hybrid DFT (HSE06) predicts that a Ga atom (bonded to 3 N at 1.86 to 1.87 Å; 3.2 Å from the defect's centre; 1.4 Å into the GaN from the interface at the Ga face (0001) of GaN) at an O vacancy with added 2 H (charge +4; 1.7 Å into the amorphous Al2O3 from the interface at the Ga face (0001) of GaN) in a stack of Al2O3 on (0001) GaN (remark: one small model of the interface; the glass has partly ordered; includes a wider rearrangement of the stack; the passivant doesn't stay bonded at the defect) has a q_IAO(Ga) in the ground state of 0.92 e. hybrid DFT (HSE06) gives a Ga atom (bonded to 3 As at 2.41 to 2.45 Å; 3.5 Å from the defect's centre; 2.9 Å into the In0.5Ga0.5As from the interface) at an As dangling bond (backed by one As, one Ga and one In) with O in place of the As (charge 0; 1.5 Å into the In0.5Ga0.5As from the interface) in a stack of Al2O3 on In0.5Ga0.5As(001) (As-term.) (remark: one small model of the interface; the alloy is an ordered stand-in) a q_IAO(Ga) in the ground state of 0.24 e. hybrid DFT (HSE06) gives a Ga atom (bonded to 3 N at 1.90 to 1.92 Å and 1 F at 1.98 Å; bonded to the added F; 1.2 Å into the Al0.25Ga0.75N from the interface at the Ga face (0001) of Al0.25Ga0.75N) at an O vacancy with added F (charge +1; 0.8 Å into the amorphous Al2O3 from the interface at the Ga face (0001) of Al0.25Ga0.75N) in a stack of Al2O3 on (0001) Al0.25Ga0.75N (remark: one small model of the interface; the glass has partly ordered) a q_IAO(Ga) in the ground state of 0.97 e. hybrid DFT (HSE06) gives a Ga atom (bonded to 3 N at 1.93 to 1.94 Å; 1.9 Å from the defect's centre; 3.4 Å into the GaN from the interface at the Ga face (0001) of GaN) at an N vacancy (charge +1; 3.9 Å into the GaN from the interface at the Ga face (0001) of GaN) in a stack of SiO2 on the polar faces of GaN (remark: one small model of the interface) a q_IAO(Ga) in the ground state of 0.66 e.